Computed values

We ran r2SCAN+rVV10 on Sr3Ge2P4 in P2_1/c, no. 14 and found that its hole effective mass along the b axis is 0.62 m_0, its hole effective mass m_h* at 13° from the (100) normal is 0.75 m_0 and its hole effective mass at 13° from the c axis is 1.4 m_0.
When HgMn5Br12 in C2/m, no. 12 is calculated with r2SCAN+U+rVV10, the hole effective mass along the b axis is 1.8 m_0 and the hole effective mass along the a axis is 1.8 m_0.
When Nd2MoTe4O14 in P-1 is calculated with DFT-r2SCAN, the hole effective mass along the a axis is 1.1 m_0, the effective hole mass at 19 degrees from the direction perpendicular to the a–c plane is 11 m_0 and the hole effective mass at 20 degrees from the direction perpendicular to the ab plane is 17 m_0.
We ran r2SCAN+U+rVV10 on CsRbNiCl4 in P2_1/m, no. 11 and found that its hole effective mass along a direction 7° from [101] is 2.7 m_0 and its hole effective mass along a direction 15° from [10−1] is 8.6 m_0.
We ran DFT-r2SCAN on K2SeBr2F4 in I4/mmm, no. 139 and found that its in-plane (ab) hole effective mass is 19 m_0 and its hole mass parallel to the c-axis is 0.23 m_0.
We ran r2SCAN+rVV10 on FeTaTe2 in Cm, no. 8 and found that its hole effective mass along the b axis is 0.57 m_0, its hole effective mass along a direction 6° from [101] is 3.6 m_0 and its hole effective mass along a direction 8° from [10−1] is 4.6 m_0.
When KCuMgSe2 in P2/c, no. 13 is calculated with r2SCAN+rVV10, the hole effective mass at 2° from the c axis is 0.90 m_0, the hole effective mass along the b axis is 1.9 m_0 and the hole effective mass m_h* at 2° from the (100) normal is 6.1 m_0.
We ran DFT-r2SCAN on defect stannite zinc gallium selenide and found that its in-plane (ab) hole effective mass is 0.55 m_0 and its hole mass parallel to the c-axis is 0.82 m_0.
We ran r2SCAN+rVV10 on ThH2I2 in R-3m, no. 166 and found that its in-plane (ab) hole effective mass is 0.78 m_0 and its hole mass parallel to the c-axis is 5.3 m_0.
When C21H14N2O in P2_1, no. 4 is calculated with r2SCAN+rVV10, the hole effective mass at 2° from the c axis is 1.7 m_0, the hole effective mass along the b axis is 2.7 m_0 and the hole effective mass m_h* at 2° from the (100) normal is 31 m_0.
When InI2Br in P1, no. 1 is calculated with r2SCAN+rVV10, the hole band mass in a direction inclined at 7° to [100] is 0.66 m_0, the effective hole mass at 17 degrees from the direction perpendicular to the a–c plane is 1.8 m_0 and the effective mass of holes along c* is 43 m_0.
We ran r2SCAN+rVV10 on Au4AtCl3 in Cmm2, no. 35 and found that its hole effective mass along the a axis is 0.35 m_0, its hole effective mass along the b axis is 0.56 m_0 and its hole mass parallel to the c-axis is 18 m_0.